CH2CHCHCCCH2 adsorbed on Al/Ir-terminated IrAl(110) by rev-vdW-DF2 (remark: this method missed its lab check on binding energies) -> harmonic Gibbs free energy of adsorption at 10 Pa and 200 °C -1.83 eV, harmonic Gibbs free energy of adsorption at 10 Pa and 300 °C -1.50 eV, harmonic Gibbs free energy of adsorption at 10 Pa and 400 °C -1.16 eV
CH3Cl on the (111) surface of iridium by r²SCAN+rVV10//rev-vdW-DF2 (remark: the same calculation in rev-vdW-DF2 missed its lab check on binding energies) -> harmonic Gibbs free energy of adsorption at 10 Pa and 200 °C 0.36 eV, harmonic Gibbs free energy of adsorption at 10 Pa and 300 °C 0.58 eV, harmonic Gibbs free energy of adsorption at 10 Pa and 400 °C 0.80 eV
NO adsorbed on the Co/Si-terminated CoSi(100) surface by optB88-vdW//rev-vdW-DF2 (remark: the same calculation in rev-vdW-DF2 missed its lab check on binding energies) -> harmonic Gibbs free energy of adsorption at 10 Pa and 200 °C -1.28 eV, harmonic Gibbs free energy of adsorption at 10 Pa and 300 °C -1.04 eV, harmonic Gibbs free energy of adsorption at 10 Pa and 400 °C -0.81 eV
PH3 on the Ru/Si-terminated CsCl-type RuSi(110) surface by RPBE//rev-vdW-DF2 (remark: the same calculation in rev-vdW-DF2 missed its lab check on binding energies; some starts fell apart, so it may be short-lived) -> harmonic Gibbs free energy of adsorption at 10 Pa and 200 °C 0.26 eV, harmonic Gibbs free energy of adsorption at 10 Pa and 300 °C 0.48 eV, harmonic Gibbs free energy of adsorption at 10 Pa and 400 °C 0.70 eV
Al(CH3CH(CH2)CH3)F2 adsorbate on NiAl(110) with mixed Al/Ni termination by RPBE//rev-vdW-DF2 (remark: the same calculation in rev-vdW-DF2 missed its lab check on binding energies) -> harmonic Gibbs free energy of adsorption at 10 Pa and 200 °C 0.52 eV, harmonic Gibbs free energy of adsorption at 10 Pa and 300 °C 0.81 eV, harmonic Gibbs free energy of adsorption at 10 Pa and 400 °C 1.09 eV
HMe-amd adsorbed on Al/Rh-terminated RhAl(110), HMe-amd: N,N'-dimethylacetamidine by rev-vdW-DF2 (remark: this method missed its lab check on binding energies) -> harmonic Gibbs free energy of adsorption at 10 Pa and 200 °C 0.18 eV, harmonic Gibbs free energy of adsorption at 10 Pa and 300 °C 0.51 eV, harmonic Gibbs free energy of adsorption at 10 Pa and 400 °C 0.82 eV
TaBr3* on the N-terminated ε-TaN(10-11) surface by optB88-vdW//rev-vdW-DF2 (remark: the same calculation in rev-vdW-DF2 missed its lab check on binding energies) -> harmonic Gibbs free energy of adsorption at 10 Pa and 200 °C -4.46 eV, harmonic Gibbs free energy of adsorption at 10 Pa and 300 °C -4.15 eV, harmonic Gibbs free energy of adsorption at 10 Pa and 400 °C -3.84 eV
H2O adsorbed on Al-terminated γ-TiAl(110) by optB88-vdW//rev-vdW-DF2 (remark: the same calculation in rev-vdW-DF2 missed its lab check on binding energies) -> harmonic Gibbs free energy of adsorption at 10 Pa and 200 °C 0.49 eV, harmonic Gibbs free energy of adsorption at 10 Pa and 300 °C 0.69 eV, harmonic Gibbs free energy of adsorption at 10 Pa and 400 °C 0.89 eV
Al(acac)(CH3)2 on the Mo(321) surface, acac: acetylacetonate by rev-vdW-DF2 (remark: this method missed its lab check on binding energies; some starts fell apart, so it may be short-lived) -> harmonic Gibbs free energy of adsorption at 10 Pa and 200 °C -2.04 eV, harmonic Gibbs free energy of adsorption at 10 Pa and 300 °C -1.71 eV, harmonic Gibbs free energy of adsorption at 10 Pa and 400 °C -1.39 eV
SiH2F2(ads) on TaSi2(10-12) with Si termination by r²SCAN+rVV10//rev-vdW-DF2 (remark: the same calculation in rev-vdW-DF2 missed its lab check on binding energies) -> harmonic Gibbs free energy of adsorption at 10 Pa and 200 °C 0.31 eV, harmonic Gibbs free energy of adsorption at 10 Pa and 300 °C 0.57 eV, harmonic Gibbs free energy of adsorption at 10 Pa and 400 °C 0.83 eV
SiF3I adsorbed on Si-terminated NbSi2(10-12) by rev-vdW-DF2 (remark: this method missed its lab check on binding energies) -> harmonic Gibbs free energy of adsorption at 10 Pa and 200 °C 0.87 eV, harmonic Gibbs free energy of adsorption at 10 Pa and 300 °C 1.10 eV, harmonic Gibbs free energy of adsorption at 10 Pa and 400 °C 1.34 eV
adsorbed SiH4 on Si-terminated tetragonal MoSi2(112) by r²SCAN+rVV10//rev-vdW-DF2 (remark: the same calculation in rev-vdW-DF2 missed its lab check on binding energies) -> harmonic Gibbs free energy of adsorption at 10 Pa and 200 °C 0.69 eV, harmonic Gibbs free energy of adsorption at 10 Pa and 300 °C 0.87 eV, harmonic Gibbs free energy of adsorption at 10 Pa and 400 °C 1.04 eV
CH3OH adsorbed on the Co/Si-terminated CoSi2(110) surface by optB88-vdW//rev-vdW-DF2 (remark: the same calculation in rev-vdW-DF2 missed its lab check on binding energies) -> harmonic Gibbs free energy of adsorption at 10 Pa and 200 °C 0.48 eV, harmonic Gibbs free energy of adsorption at 10 Pa and 300 °C 0.72 eV, harmonic Gibbs free energy of adsorption at 10 Pa and 400 °C 0.95 eV
Si(CH3)3(N(C(CH3)(NCH3))(CH3))–Cu(111) adsorption system by optB88-vdW//rev-vdW-DF2 (remark: the same calculation in rev-vdW-DF2 missed its lab check on binding energies) -> harmonic Gibbs free energy of adsorption at 10 Pa and 200 °C 0.36 eV, harmonic Gibbs free energy of adsorption at 10 Pa and 300 °C 0.67 eV, harmonic Gibbs free energy of adsorption at 10 Pa and 400 °C 0.97 eV
I* on Ni/Si-terminated NiSi(111) by r²SCAN+rVV10//rev-vdW-DF2 (remark: the same calculation in rev-vdW-DF2 missed its lab check on binding energies) -> harmonic Gibbs free energy of adsorption at 10 Pa and 200 °C -1.92 eV, harmonic Gibbs free energy of adsorption at 10 Pa and 300 °C -1.72 eV, harmonic Gibbs free energy of adsorption at 10 Pa and 400 °C -1.51 eV
HCHO adsorbed on C49 TiSi2(021) with Si termination (a < c < b setting) by optB88-vdW//rev-vdW-DF2 (remark: the same calculation in rev-vdW-DF2 missed its lab check on binding energies; the surface itself rearranges) -> harmonic Gibbs free energy of adsorption at 10 Pa and 200 °C -0.60 eV, harmonic Gibbs free energy of adsorption at 10 Pa and 300 °C -0.34 eV, harmonic Gibbs free energy of adsorption at 10 Pa and 400 °C -0.07 eV
CH3C(CH3)O on the (0001) surface of ruthenium by optB88-vdW//rev-vdW-DF2 (remark: the same calculation in rev-vdW-DF2 missed its lab check on binding energies) -> harmonic Gibbs free energy of adsorption at 10 Pa and 200 °C 0.28 eV, harmonic Gibbs free energy of adsorption at 10 Pa and 300 °C 0.57 eV, harmonic Gibbs free energy of adsorption at 10 Pa and 400 °C 0.85 eV
CH3CHCH2 adsorbed on Mo/N-terminated β-Mo2N(001) by r²SCAN+rVV10//rev-vdW-DF2 (remark: the same calculation in rev-vdW-DF2 missed its lab check on binding energies) -> harmonic Gibbs free energy of adsorption at 10 Pa and 200 °C -0.42 eV, harmonic Gibbs free energy of adsorption at 10 Pa and 300 °C -0.13 eV, harmonic Gibbs free energy of adsorption at 10 Pa and 400 °C 0.15 eV
Al(CH3)2Cp adsorbed on Al/Co-terminated CoAl(110) by rev-vdW-DF2 (remark: this method missed its lab check on binding energies; some starts fell apart, so it may be short-lived) -> harmonic Gibbs free energy of adsorption at 10 Pa and 200 °C -0.37 eV, harmonic Gibbs free energy of adsorption at 10 Pa and 300 °C -0.04 eV, harmonic Gibbs free energy of adsorption at 10 Pa and 400 °C 0.30 eV
SiF4 adsorbed on δ-Ni2Si(100) (b < a < c setting) with Ni termination by r²SCAN+rVV10//rev-vdW-DF2 (remark: the same calculation in rev-vdW-DF2 missed its lab check on binding energies) -> harmonic Gibbs free energy of adsorption at 10 Pa and 200 °C 0.68 eV, harmonic Gibbs free energy of adsorption at 10 Pa and 300 °C 0.89 eV, harmonic Gibbs free energy of adsorption at 10 Pa and 400 °C 1.10 eV
SiF4 on Si-terminated RhSi(011) in the MnP structure, indexed with b < a < c by rev-vdW-DF2 (remark: this method missed its lab check on binding energies) -> harmonic Gibbs free energy of adsorption at 10 Pa and 200 °C 0.84 eV, harmonic Gibbs free energy of adsorption at 10 Pa and 300 °C 1.05 eV, harmonic Gibbs free energy of adsorption at 10 Pa and 400 °C 1.25 eV
CH3N(CH3)CH2C(CH3)O on the (111) surface of nickel by rev-vdW-DF2 (remark: this method missed its lab check on binding energies) -> harmonic Gibbs free energy of adsorption at 10 Pa and 200 °C -0.02 eV, harmonic Gibbs free energy of adsorption at 10 Pa and 300 °C 0.30 eV, harmonic Gibbs free energy of adsorption at 10 Pa and 400 °C 0.62 eV
HI adsorbed on Co(0001) by optB88-vdW//rev-vdW-DF2 (remark: the same calculation in rev-vdW-DF2 missed its lab check on binding energies) -> harmonic Gibbs free energy of adsorption at 10 Pa and 200 °C 0.50 eV, harmonic Gibbs free energy of adsorption at 10 Pa and 300 °C 0.71 eV, harmonic Gibbs free energy of adsorption at 10 Pa and 400 °C 0.93 eV
Al(CH3)I2(ads) on Al3Ti(110) with Al termination by rev-vdW-DF2 (remark: this method missed its lab check on binding energies; some starts fell apart, so it may be short-lived) -> harmonic Gibbs free energy of adsorption at 10 Pa and 200 °C -0.65 eV, harmonic Gibbs free energy of adsorption at 10 Pa and 300 °C -0.38 eV, harmonic Gibbs free energy of adsorption at 10 Pa and 400 °C -0.11 eV